Crystal	Symmetry	System	Method	Remark	Result	observed
Pd2GeSi	Pmn21	-2% biaxial strain in the (010) plane	GGA-PBEsol	-	a-axis length 3.365 Å; lattice parameter b 5.871 Å; unit-cell edge length c 6.048 Å; theoretical density 8.716 g/cc; nearest-neighbor distance averaged over all atoms 2.469 Å; distance from silicon to the closest atom in its first coordination shell 2.427 Å	-
ruthenium platinum nickel germanide (Ru2PtNiGe4)	Pm, #6	-2% uniaxial strain along [100]	MACE-MPA-0 (machine-learned potential)	-	E_strain 2.080 meV/atom; uniaxial stress σ (positive in tension) -2.113 GPa	-
TiO2	P6422	-	GGA-PBEsol	doubtful	reciprocal of the direction-averaged inverse hole effective mass 1.656 m0	TiO2 (anatase, I41/amd): hole mass = 0.8 m_e
strontium scandium niobium oxide (Sr2ScNbO6)	P4/mmm, #123	-	SevenNet-l3i5 (machine-learned potential)	-	volume 13.8 A^3/atom	-
ordered Cd0.8Hg0.2Se	I-4m2, #119	+2% biaxial strain in the (100) plane	r2SCAN+rVV10	-	computed band gap 0.42 eV	-
perovskite SrTaNO2	I4/mcm	+4.5% biaxial strain in the (100) plane	HSE06+D3(BJ)	-	computed direct band gap 1.850 eV	unstrained SrTaNO2 (perovskite, I4/mcm): optical gap = 2.1 eV (powder, from absorption onset wavelength, diffuse reflectance)
TlBr (thallium bromide)	-	2D slab, +3.2% biaxial strain in its plane	GGA-PBE	-	electron affinity (EA) 2.54 eV	-
ordered Hf0.25Zr0.75O2	C2/c, #15	-	MACE-MPA-0+D3(BJ) (machine-learned potential)	-	volume 11.4 A^3/atom	-
rutile zinc fluoride	-	-	GGA-PBE	-	conduction-band effective mass 0.43 m0	-
lithium bismuth niobium oxide (Li2BiNbO6)	R3, #146	-	CHGNet 0.3.0 (machine-learned potential)	-	lowest q = 0 optical phonon frequency ν_opt (minus sign if imaginary) 138.4 cm-1	-
rock-salt NaF	Fm-3m	+2% biaxial strain in the (111) plane	GGA-PBE	-	E_strain 2.264 meV/atom; average in-plane stress (tensile positive) 1.683 GPa	-
Sn5SiGe6	P3m1	-3% biaxial strain in the (11-20) plane, other dimensions held	GGA-PBEsol	-	average in-plane stress (tensile positive) -4.376 GPa	-
intermetallic Co3Ag	P-6m2, #187	on the lattice of Co3Pd	LDA	-	magnetic moment 1.11 μ_B/atom	-
ordered ZnS0.5Te0.5	R3m, #160	-1.6% biaxial strain in the (0001) plane	GGA-PBEsol	without LO-TO splitting	highest-frequency Γ mode without LO–TO splitting 302 cm-1	-
Al6P5As	P3m1, #156	at 1 GPa	GGA-PBEsol	-	reciprocal of the direction-averaged inverse hole effective mass 0.384 m0	-
Pb3Ti2S7	I4/mmm	-	GGA-PBEsol	-	theoretical density 5.961 g/cc; nearest-neighbor distance averaged over all atoms 2.518 Å; a-axis length 4.638 Å; unit-cell edge length c 24.39 Å; mean bond length between the Ti site and its 6 nearest neighbours 2.363 Å	-
ordered Si0.5Ge0.5	P3m1, #156	+1.5% biaxial strain in the (0001) plane	Tersoff (force field)	-	E_strain 5.848 meV/atom; average in-plane stress (tensile positive) 2.869 GPa	-
MnIr2NiAl4	Cmmm	-	RPBE	-	N(E) within ~0.4 eV of EF 0.436 states/eV per atom; spin polarization near the Fermi level -34.06 %; maximum local spin moment 1.242 μ_B	-
GeGa2Te4	R3m, #160	+1.6% biaxial strain in the (0001) plane	LDA	-	volume 26.1 A^3/atom	-
chromium cobalt nickel boride (CrCoNi2B4)	Pm, #6	+0.75% biaxial strain in the (001) plane	GGA-PBE	-	volume 8.1 A^3/atom	-
BiFe2SbO6	Cm, #8	-2% biaxial strain in the (100) plane	PW91	doubtful	N(E) within ~0.2 eV of EF 0.182 states/eV per atom; spin polarization near the Fermi level -19.41 %	-
lead niobium oxide (Pb3Nb2O8)	C2, #5	-	GGA-PBE	-	E_f -1.96 eV/atom	-
tin platinum sulfide (SnPt2S6)	P-31m, #162	+2% biaxial strain in the (0001) plane, other dimensions held	PBE+D3(BJ)	-	nearest-neighbor distance averaged over all atoms 2.431 Å; distance from tin to the closest atom in its first coordination shell 2.587 Å; longest Sn–X distance (X = first-shell neighbor) 2.587 Å	-
CuO2	Cmcm	-	LDA	-	N(E) within ~0.2 eV of EF 0.933 states/eV per atom	-